Calculated properties

crystal; space group; case; theory; result
Pd10Au2SeS; I4/mmm, #139; under uniaxial strain of +2% in the [001] direction; DFT-PBEsol; cell volume per atom 15.5 Å3/atom
Rh5NiCu4; P3m1; on the lattice of Co5NiCu4; DFT-PBEsol; DOS near EF (about ±0.2 eV) 1.031 states/eV per atom
CdZn3O4; P-4m2, #115; -; r2SCAN-L; conduction-band effective mass 0.09 m0
Co2Pt2Cu3; C2/m, #12; biaxially strained by -0.75% in the (001) plane; DFT-r2SCAN; "DOS near EF (about ±0.2 eV) 0.626 states/eV per atom; spin polarization around the Fermi energy -50.41 %; highest spin moment of any atom 1.988 μB"